compound & symmetry & system & functional & remark & result \\
\hline
β-Ni$_{2}$P$_{2}$O$_{7}$ & - & (110) face, 9.9 Å film & HSE & not the ground state & largest spin moment on one atom 1.786 μB \\
Hf2PtAl2 & P4/mbm & neutral Al vacancy, 40-atom cell, from the pure elements & PET-MAD-S 1.6 (machine-learned potential) & - & defect formation energy 2.1 eV \\
Mg$_{3}$CdZn$_{2}$Se$_{6}$ & Cm, no. 8 & neutral interstitial fluorine atom, 36-atom cell, from the pure elements & HSE & doubtful: it includes the strain energy of another functional's geometry & defect formation energy -2.0 eV \\
In$_{3}$GaAl$_{2}$P$_{6}$ & Cm, no. 8 & - & HSE12s & - & calculated band gap 2.1 eV \\
Ti$_{2}$Zr$_{2}$MoC$_{5}$ & R3m, no. 160 & neutral carbon monovacancy (site 3 of 5), 40-atom cell & GGA-PBEsol & - & density of states within about 0.4 eV of the Fermi level 0.294 states/eV per atom \\
BaAu2SnS4 & I222 & (010) surface, 11.5 Å film & HISS & - & ionization potential 6.9 eV \\
NaTl$_{2}$CrCl$_{6}$ & P$\bar{3}$m1, no. 164 & (11$\bar{2}$0) face, 13.8 Å film & TASK & - & largest spin moment on one atom 3.194 μB \\
Cd$_{2}$HgSeTe$_{2}$ & P3m1, no. 156 & neutral mercury on the cadmium site (next to 3 Se and 1 Te), 36-atom cell & r2SCAN0 & - & calculated widest gap near the Fermi level 1.271 eV; calculated gap between filled and empty levels 1.271 eV \\
Rh2Sn3 & P63/mmc & (11-20) surface, 8.3 Å film & r²SCAN & - & density of states within about 0.2 eV of the Fermi level 0.550 states/eV per atom \\
Ba2Zn2Al & C2/m & - & optB88-vdW & - & density of states within about 0.2 eV of the Fermi level 0.815 states/eV per atom \\
MgPt$_{2}$In & - & (100)-oriented slab, about 8 Å thick ({110} on the underlying tetragonal axes), with Cd for the outermost In & HSE & - & work function 4.1 eV \\
InGa3As3Sb & Pm & neutral Sb-on-As antisite (next to 3 Ga and 1 In), 32-atom cell, from the pure elements & GGA-PBEsol & - & defect formation energy 0.3 eV \\
ZrTi2Fe3 & P4/mmm & neutral Fe vacancy (next to 6 Fe, 4 Ti and 4 Zr), 54-atom cell, from the pure elements & AM05 & doubtful: it includes the strain energy of another functional's geometry & defect formation energy 1.5 eV \\
D023 ZrAl3 & I4/mmm & (100) surface, 8.0 Å film & GGA-PBEsol & - & surface energy 1.9 J/m² \\
Sc$_{2}$AlN$_{3}$ & Pmmn, no. 59 & zirconium at the scandium position (site 2 of 2), 1 in 16 & r²SCAN & - & lattice constant a 3.062 Å; lattice constant b 4.428 Å; lattice constant c 9.215 Å; mean distance from the doped site to its 6 nearest neighbours 2.204 Å; change in volume per atom 0.318 % \\
Sr$_{2}$CuCrO$_{3}$S & P4/nmm, no. 129 & - & HSE & - & volume 15 Å³ per atom \\
Y$_{6}$GaAs$_{2}$ & P$\bar{6}$2m, no. 189 & (10$\bar{1}$0) face, 13.6 Å film & HSE & - & density of states within about 0.2 eV of the Fermi level 0.659 states/eV per atom \\
Co$_{2}$Fe & I4/mcm, no. 140 & (101) face, 5.1 Å film & PBEsol+DMFT & - & calculated band gap 0.0 eV \\
Fe$_{3}$PtNi$_{4}$ & I4/mmm, no. 139 & gallium at the platinum position, 1 in 4 & DFT-LDA & - & density of states within about 0.4 eV of the Fermi level 0.988 states/eV per atom; spin polarisation near the Fermi level -46.44 %; net spin moment of the cell 42.19 μB; largest spin moment on one atom 2.645 μB \\
BaAu$_{4}$In$_{6}$ & P$\bar{6}$m2, no. 187 & silver at the indium position (11-fold site), 1 in 18 & vdW-DF2 & - & density of states within about 0.4 eV of the Fermi level 0.358 states/eV per atom \\
K5RbBr6 & Cm & - & GGA-PBEsol & - & volume 36 Å³ per atom \\
YPd3Au4 & Immm & (100) surface, 5.9 Å film & r²SCAN & - & calculated band gap 0.0 eV \\
Co3Ni & P63/mmc & - & GGA-PBEsol & - & net moment 1.4 μB per atom \\
ordered PbSe$_{0.4}$Te$_{0.6}$ & I4/mmm, no. 139 & - & DFT-LDA & - & volume 30 Å³ per atom \\